Computed values

Formula  Space group  System  Functional  Formation energy [eV/atom]
ordered Hf<sub>0.5</sub>Zr<sub>0.5</sub>B<sub>2</sub>  Pmmm, No. 47  1:1 superlattice  GGA-PBEsol  -1.08
SrPd<sub>5</sub>  P6/mmm, No. 191  -  r2SCAN+SOC  -0.39